Computed values

Formula, Case, Functional, Remark, Result
the gas-phase ligand exchange Nb(N(CH3)2)5 + AlH(CH3)2 → NbH(N(CH3)2)4 + Al(N(CH3)2)(CH3)2, -, ωB97M-V//ωB97X-D3(BJ), not checked against measurements, ΔH_rxn at 298 K -37.4 kJ/mol; Gibbs free energy change for the reaction at 100 °C and 1 bar -47.6 kJ/mol; Gibbs free energy change for the reaction at 200 °C and 1 bar -49.3 kJ/mol; Gibbs free energy change for the reaction at 300 °C and 1 bar -50.8 kJ/mol; Gibbs free energy change for the reaction at 400 °C and 1 bar -52.2 kJ/mol
homogeneous gas-phase protolytic reaction between MoH3Cl2 and H2 producing MoH4Cl and HCl, -, ωB97M-V//ωB97X-D3(BJ), this method missed its lab check on transition metals' reaction enthalpies, ΔH_rxn at 298 K 139.1 kJ/mol; Gibbs free energy change for the reaction at 100 °C and 1 bar 129.8 kJ/mol; Gibbs free energy change for the reaction at 200 °C and 1 bar 127.4 kJ/mol; Gibbs free energy change for the reaction at 300 °C and 1 bar 125.1 kJ/mol; Gibbs free energy change for the reaction at 400 °C and 1 bar 122.8 kJ/mol
the gas-phase silylation Ni(tmeda)Cl2 + SiH4 → Ni(tmeda)(SiH3)Cl + HCl, tmeda: tetramethylethylenediamine, ωB97M-V//ωB97X-D3(BJ), not checked against measurements, ΔH_rxn at 298 K 138.2 kJ/mol; Gibbs free energy change for the reaction at 100 °C and 1 bar 143.8 kJ/mol; Gibbs free energy change for the reaction at 200 °C and 1 bar 145.1 kJ/mol; Gibbs free energy change for the reaction at 300 °C and 1 bar 146.2 kJ/mol; Gibbs free energy change for the reaction at 400 °C and 1 bar 147.2 kJ/mol
the gas-phase oxidative addition Ir(acac)(CO) + GeH4 → IrH(GeH3)(acac)(CO), acac: acetylacetonate, PW6B95-D3(BJ)//ωB97X-D3(BJ), the same calculation in ωB97M-V missed its lab check on transition metals' reaction enthalpies, ΔH_rxn at 298 K -228.7 kJ/mol
gas-phase ligand exchange between ReF6 and SiCl4 to form ReClF5 and SiCl3F, -, CCSD(T)//ωB97X-D3(BJ), not checked against measurements; strong spin-orbit coupling is left out, ΔH_rxn at 298 K -53.2 kJ/mol
gas-phase proton-transfer ligand exchange between WOF4 and (CH3)2NNH2 forming WO(CH3N(CH3)NH)F3 + HF, -, CCSD(T)//ωB97X-D3(BJ), the same calculation in ωB97M-V missed its lab check on transition metals' reaction enthalpies, ΔH_rxn at 298 K -14.2 kJ/mol
gas-phase ligand exchange between ReF6 and TiCl4 to form ReClF5 and TiCl3F, -, PW6B95-D3(BJ)//ωB97X-D3(BJ), not checked against measurements; strong spin-orbit coupling is left out, ΔH_rxn at 298 K -17.3 kJ/mol
the gas-phase ligand exchange Nb(N(CH3)2)5 + SiH2Cl2 → Nb(N(CH3)2)4Cl + SiH2ClN(CH3)2, -, PBE0-D3(BJ)//ωB97X-D3(BJ), not checked against measurements, ΔH_rxn at 298 K -83.1 kJ/mol
homogeneous gas-phase protolytic reaction between Co(CH2CHCH2)(CO)3 and HI producing CoI(CO)3 and CH3CHCH2, -, ωB97M-V//ωB97X-D3(BJ), this method missed its lab check on transition metals' reaction enthalpies, ΔH_rxn at 298 K -107.7 kJ/mol; Gibbs free energy change for the reaction at 100 °C and 1 bar -133.2 kJ/mol; Gibbs free energy change for the reaction at 200 °C and 1 bar -139.5 kJ/mol; Gibbs free energy change for the reaction at 300 °C and 1 bar -145.6 kJ/mol; Gibbs free energy change for the reaction at 400 °C and 1 bar -151.6 kJ/mol
gas-phase reaction of SiH2(CH3)(N(CH3)2) and AlH3 yielding SiH3N(CH3)2 and AlH2(CH3), -, PBE0-D3(BJ)//ωB97X-D3(BJ), not checked against measurements, ΔH_rxn at 298 K 2.5 kJ/mol
gas-phase protolysis MoCp2Cl2 + HCOOH → Mo(HCOO)Cp2Cl + HCl, -, PBE0-D3(BJ)//ωB97X-D3(BJ), the same calculation in ωB97M-V missed its lab check on transition metals' reaction enthalpies, ΔH_rxn at 298 K 29.0 kJ/mol
gas-phase addition W((CH3)3CN)2(N(CH3)2)2 + HCl → W((CH3)3CNH)((CH3)3CN)(N(CH3)2)2Cl, -, ωB97M-V//ωB97X-D3(BJ), not checked against measurements, ΔH_rxn at 298 K -94.9 kJ/mol; Gibbs free energy change for the reaction at 100 °C and 1 bar -32.3 kJ/mol; Gibbs free energy change for the reaction at 200 °C and 1 bar -16.3 kJ/mol; Gibbs free energy change for the reaction at 300 °C and 1 bar -0.5 kJ/mol; Gibbs free energy change for the reaction at 400 °C and 1 bar 15.1 kJ/mol